First-principles data

The Mössbauer signal from 121Sb nuclei in Mg14CoSb (#187) was studied in r2SCAN, where its Sb quadrupole coupling constant equals -3.00 mm/s, its principal EFG component Vzz at the Sb site equals 6.85 ×10²¹ V/m² and its EFG asymmetry (Sb) equals 0.01.
Within r2SCAN+rVV10, the Mössbauer signal from 189Os nuclei in NaAg2OsCl8 (#10) is found to have an Os quadrupole coupling constant of 9.94 mm/s, a principal EFG component Vzz at the Os site of 14.0 ×10²¹ V/m² and an EFG asymmetry (Os) of 0.27.
The Mössbauer signal from 189Os nuclei in KLa2OsO6 (#14) was studied in r2SCAN, where its Os quadrupole coupling constant equals -5.32 mm/s, its principal EFG component Vzz at the Os site equals -7.47 ×10²¹ V/m² and its EFG asymmetry (Os) equals 0.34.
The Mössbauer signal from 189Os nuclei in NaAgOsBr6 (#163) was studied in r2SCAN+rVV10, where its Os quadrupole coupling constant equals 21.14 mm/s, its principal EFG component Vzz at the Os site equals 29.7 ×10²¹ V/m² and its EFG asymmetry (Os) equals 0.78.
Within r2SCAN, the Mössbauer signal from 189Os nuclei in BiOs2O6 (#15) is found to have an Os quadrupole coupling constant of 12.13 mm/s, a principal EFG component Vzz at the Os site of 17.0 ×10²¹ V/m² and an EFG asymmetry (Os) of 0.76.
The 189Os Mössbauer spectrum of Sr2LaOsO6 (P21/c) was studied in r2SCAN, where its Os quadrupole coupling constant equals 1.55 mm/s, its principal EFG component Vzz at the Os site equals 2.17 ×10²¹ V/m² and its EFG asymmetry (Os) equals 0.64.
The Mössbauer signal from 189Os nuclei in OsCl2F3 (#2) was studied in r2SCAN+rVV10, where its Os quadrupole coupling constant equals -22.22 mm/s, its principal EFG component Vzz at the Os site equals -31.2 ×10²¹ V/m² and its EFG asymmetry (Os) equals 0.36.
Within r2SCAN+rVV10, the Mössbauer signal from 121Sb nuclei in LaY2Sb (#63) is found to have a Sb quadrupole coupling constant of 2.81 mm/s, a principal EFG component Vzz at the Sb site of -6.41 ×10²¹ V/m² and an EFG asymmetry (Sb) of 0.21.
The Mössbauer signal from 189Os nuclei in Rb2OsF6 (#164) was studied in r2SCAN, where its Os quadrupole coupling constant equals 27.08 mm/s, its principal EFG component Vzz at the Os site equals 38.0 ×10²¹ V/m² and its EFG asymmetry (Os) equals 0.20.
Within r2SCAN, the 189Os Mössbauer spectrum of RbK3Os2O6 (P-3) is found to have an Os quadrupole coupling constant of 4.67 mm/s, a principal EFG component Vzz at the Os site of 6.56 ×10²¹ V/m² and an EFG asymmetry (Os) of 0.00.
The Mössbauer signal from 189Os nuclei in apatite-type Ba5Os3O15Cl was studied in r2SCAN, where its Os quadrupole coupling constant equals 45.50 mm/s, its principal EFG component Vzz at the Os site equals 63.9 ×10²¹ V/m² and its EFG asymmetry (Os) equals 0.02.
The Mössbauer signal from 189Os nuclei in Sc8OsAg2 (#12) was studied in r2SCAN, where its Os quadrupole coupling constant equals -13.33 mm/s, its principal EFG component Vzz at the Os site equals -18.7 ×10²¹ V/m² and its EFG asymmetry (Os) equals 0.57.
The Mössbauer signal from 121Sb nuclei in Ca5Sn2Sb (#140) was studied in r2SCAN, where its Sb quadrupole coupling constant equals -0.17 mm/s and its principal EFG component Vzz at the Sb site equals 0.39 ×10²¹ V/m².
Within r2SCAN, the Mössbauer signal from 189Os nuclei in Tb2OsB6 (#55) is found to have an Os quadrupole coupling constant of 3.94 mm/s, a principal EFG component Vzz at the Os site of 5.53 ×10²¹ V/m² and an EFG asymmetry (Os) of 0.98.
The Mössbauer signal from 189Os nuclei in CsLi2OsBr8 (#2) was studied in r2SCAN+rVV10, where its Os quadrupole coupling constant equals -9.00 mm/s, its principal EFG component Vzz at the Os site equals -12.6 ×10²¹ V/m² and its EFG asymmetry (Os) equals 0.21.
Within r2SCAN+rVV10, the Mössbauer signal from 189Os nuclei in CaOsBr6 (#12) is found to have an Os quadrupole coupling constant of -25.96 mm/s, a principal EFG component Vzz at the Os site of -36.4 ×10²¹ V/m² and an EFG asymmetry (Os) of 0.06.
Within r2SCAN, the 189Os Mössbauer spectrum of CsFeOsO6 (P312) is found to have an Os quadrupole coupling constant of -10.67 mm/s, a principal EFG component Vzz at the Os site of -15.0 ×10²¹ V/m² and an EFG asymmetry (Os) of 0.01.
The Mössbauer signal from 189Os nuclei in Li2OsO4 (#2) was studied in r2SCAN, where its Os quadrupole coupling constant equals 16.07 mm/s, its principal EFG component Vzz at the Os site equals 22.6 ×10²¹ V/m² and its EFG asymmetry (Os) equals 0.78.
The Mössbauer signal from 189Os nuclei in Tb3Os (#62) was studied in r2SCAN, where its Os quadrupole coupling constant equals 10.13 mm/s, its principal EFG component Vzz at the Os site equals 14.2 ×10²¹ V/m² and its EFG asymmetry (Os) equals 0.02.
Within r2SCAN, the Mössbauer signal from 189Os nuclei in BaSr2OsO6(O2) (#10) is found to have an Os quadrupole coupling constant of 10.00 mm/s, a principal EFG component Vzz at the Os site of 14.0 ×10²¹ V/m² and an EFG asymmetry (Os) of 0.08.
Within r2SCAN, the Mössbauer signal from 189Os nuclei in Cs2OsF6 (#164) is found to have an Os quadrupole coupling constant of 28.08 mm/s, a principal EFG component Vzz at the Os site of 39.4 ×10²¹ V/m² and an EFG asymmetry (Os) of 0.33.
Within r2SCAN, the Mössbauer signal from 189Os nuclei in Lu2Os2Si2C (#12) is found to have an Os quadrupole coupling constant of -11.66 mm/s, a principal EFG component Vzz at the Os site of -16.4 ×10²¹ V/m² and an EFG asymmetry (Os) of 0.53.
The Mössbauer signal from 189Os nuclei in U2OsC2 (#139) was studied in r2SCAN, where its Os quadrupole coupling constant equals -36.91 mm/s, its principal EFG component Vzz at the Os site equals -51.8 ×10²¹ V/m² and its EFG asymmetry (Os) equals 0.00.
Within r2SCAN+rVV10, the Mössbauer signal from 189Os nuclei in Y10Os2Br15 (#2) is found to have an Os quadrupole coupling constant of 28.40 mm/s, a principal EFG component Vzz at the Os site of 39.9 ×10²¹ V/m² and an EFG asymmetry (Os) of 0.69.